Relaxed structures from a DFT study of the gas-phase protolysis ScCl3 + CH3SH → Sc(CH3S)Cl2 + HCl

They can include metastable forms and fragments. Learned potentials proposed many of the starting structures.

A free molecule (1 C, 2 Cl, 3 H, 1 S and 1 Sc atoms, singlet), relaxed in ωB97X-D3(BJ):
8
pbc="F F F"
Sc -1.498 -0.049 -0.87
C 1.339 -0.066 0.669
H 0.658 0.707 1.052
H 1.6 -0.745 1.492
H 2.253 0.419 0.302
S 0.608 -1.042 -0.687
Cl -2.877 -0.907 -2.466
Cl -2.083 1.685 0.508

The reactants' complex (1 C, 3 Cl, 4 H, 1 S and 1 Sc atoms, singlet), relaxed in ωB97X-D3(BJ):
10
pbc="F F F"
Sc -1.731 0.37 -0.408
Cl -3.327 -1.167 -0.97
Cl -1.787 1.438 1.621
Cl -0.637 1.45 -2.116
C 1.496 -0.001 0.586
H 1.515 0.75 -0.213
H 1.221 0.478 1.534
H 2.468 -0.5 0.687
S 0.214 -1.238 0.266
H 0.568 -1.58 -0.986
